DFT results

InGaZnO4 (IGZO) (P2/m), Ga interstitial (Ga_i), Ga and Zn ordered in rows, charge +2, spin 1/2, about Cs symmetry, nucleus: Ga with 5 O at 1.86 to 2.03 Å, 4.85 Å from the atom with the most spin by HSE (remark: this charge is never the stable one) -> ⁶⁹Ga nuclear quadrupole coupling eQV_zz/h -20.1 MHz, quadrupole asymmetry parameter 0.45, Voronoi spin population of the atom 0.004 electrons, s-projected spin magnetization within the atom's PAW sphere 0.002 electrons, integrated p spin density inside the atomic PAW sphere 0.001 electrons, d-orbital spin population in the atom's PAW sphere 0.001 electrons
rutile-structured TiO2 with 1 magnesium substituted for titanium and 1 missing oxygen atom per 8 formula units, lowest arrangement found, (001) film at -2% biaxial strain, space group Cm, the ideal rutile cell's axes a ≤ b by r²SCAN+rVV10 (remark: this method missed its lab check; the cell is polar, so this may be a frozen ferroelectric's response; r2SCAN+rVV10 missed a lab check of how strain shifts anatase's soft mode; undoped rutile TiO2 comes out much too soft) -> frequency of the a-polarised soft phonon 53 cm-1, soft TO mode frequency for E ∥ b 53 cm-1, c-axis soft-mode frequency 121 cm-1, soft-mode fraction of the ionic dielectric constant along a 0.10, ratio of the soft-mode dielectric strength to the ionic permittivity along b 0.10, soft-mode fraction of the ionic dielectric constant along c 0.30
free pair of neutral cadmium and osmium atoms, lowest electronic state found, the interaction energy over the bare nuclei's repulsion by scalar-relativistic r²SCAN (remark: not checked against measurements; lacks spin-orbit coupling, which matters here) -> ratio of the interatomic potential to the unscreened nuclear Coulomb repulsion at 1.1 Å 0.00366, ratio of the interatomic potential to the unscreened nuclear Coulomb repulsion at 1.2 Å 0.00259, ratio of the interatomic potential to the unscreened nuclear Coulomb repulsion at 1.3 Å 0.00184, ratio of the interatomic potential to the unscreened nuclear Coulomb repulsion at 1.4 Å 0.00131, ratio of the interatomic potential to the unscreened nuclear Coulomb repulsion at 1.5 Å 0.000932, ratio of the interatomic potential to the unscreened nuclear Coulomb repulsion at 1.6 Å 0.000652
reaction RhCp(CO)2* → Rh(CO)2* + (Cp)* on Rh(111) precovered with 3.8 NH per nm², 1.57 nm² cell by RPBE//rev-vdW-DF2 (remark: DFT didn't follow the whole path) -> forward activation barrier from the adsorbed reactant 0.98 eV, transition-state energy referenced to the vapour-phase reactant 0.04 eV
Mg substituting for one Rh atom at a depth of 2.3 Å in Al/Rh-terminated RhAl(110) by r²SCAN+rVV10 on rescaled rev-vdW-DF2 geometries (remark: the same calculation in rev-vdW-DF2 missed its lab check on pure metals) -> substitutional energy of Mg at the Rh site (μ_Mg and μ_Rh from the pure solids) 2.09 eV, energy of the impurity at this site relative to the same kind of site 4.3 Å deep (negative means more stable here) -0.81 eV
Si (silicon), Te-vacancy complex (TeSi–VSi), charge +1, spin 1/2, about Cs symmetry, nucleus: Si with 4 Si at 2.35 to 2.36 Å, 5.91 Å from the atom with the most spin, mean of 2 alike by HSE (remark: the isotropic part lacks core polarization) -> smallest-magnitude principal value of the ²⁹Si hyperfine tensor -8.69 MHz, ²⁹Si hyperfine parameter A_2 (principal values ordered by magnitude) -9.12 MHz, largest-magnitude principal component of A(²⁹Si) -14.9 MHz
clean (0001) surface of ruthenium, C atom (bonded to 3 H and Si; one of 3 alike) of intact adsorbed SiMe3(OMe), coverage 0.99 per nm² by PBEsol ΔSCF on r²SCAN+rVV10 geometries (remark: not checked against measurements; the hole is probably overscreened in this small cell; a charge-transfer final state, so the main line may lie higher) -> core-level C 1s binding-energy shift (relative to C bonded to 3 H and Si in gaseous SiMe3(OMe), after adding the adsorbate-free surface's work function) 0.36 eV
amorphous Si3N4, surface groups: 4.3 NH2/nm² + 4.3 NH/nm², reaction N-H* + PH3 → N-PH2* + H2, 1.16 nm² cell by ωB97M-V//r²SCAN+rVV10 (remark: not checked against measurements; its edge-sharing tetrahedra may be unusually reactive; one patch of a glass that a learned potential made; the slab has a lower form) -> reaction energy to the adsorbed products, relative to the separated reactants 0.18 eV, overall reaction energy, separated reactants to separated products 0.29 eV, product desorption energy 0.11 eV